Computed values

Calculations on orthorhombic potassium lithium indium arsenide K2LiInAs2 in Cmce, no. 64 with r2SCAN+rVV10 yield an E_f of -0.73 eV/atom.

With DFT (r2SCAN), we obtain for a neutral gallium vacancy in cubic BaAuGa intermetallic in P2_13, no. 198 (under gallium-rich conditions) an energy of formation of 2.10 eV.

Calculations on Hf3InN in Pm-3m with DFT (r2SCAN) yield an average surface energy γ_avg of the Wulff particle of 1.53 J/m², a percentage of total facet area from the dominant form in the equilibrium morphology of 47 %, an ECS flatness of 1, a Wulff shape elongation of 1, an ECS sphericity of 0.94 and a 5 nm particle formation energy of -0.582 eV/atom.

Calculations on hexagonal lanthanum rhodium antimonide LaRh6Sb4 in P-6m2, no. 187 with DFT (r2SCAN) yield a D_calc of 10.17 g cm⁻³, an energy relative to competing phases of -7 meV per atom, an atomization energy per atom of 4.91 eV/atom and a total DOS at the Fermi energy of 0.52 per eV per atom.

Calculations on hexagonal iron gallium germanide Fe3GaGe2 in P6/mmm, no. 191 with DFT (r2SCAN) yield an E_f of -0.08 eV/atom.

With DFT (r2SCAN), we obtain for tetragonal Ca5In3 intermetallic in I4/mcm, no. 140 a bulk modulus K of 29 GPa.

With r2SCAN+rVV10, we obtain for Hf2Ag in I4/mcm a D_calc of 12.66 g cm⁻³, an energy relative to competing phases of 219 meV per atom, an atomization energy per atom of 5.40 eV/atom and a total DOS at the Fermi energy of 1.28 per eV per atom.

Calculations on GaOF in Pmn21 with hybrid DFT (HSE06) yield a magnetic moment per atom of 0.00 μ_B/atom.

With DFT-PBEsol, we obtain for the orthorhombic niobium molybdenum boride NbMoB (001) surface in Cmcm, no. 63 a work function Φ of 3.90 eV.

Calculations on the monoclinic sodium gadolinium bromide Na3GdBr6 (001) surface in P2_1/c, no. 14 with r2SCAN+rVV10 yield a surface energy γ of 0.25 J/m².

With DFT (r2SCAN), we obtain for Sc4ZrN5 in Immm a magnetic moment per atom of 0.00 μ_B/atom.

With DFT (r2SCAN), we obtain for Sr3(BO3)2 in Pnnm a magnetic moment per atom of 0.00 μ_B/atom.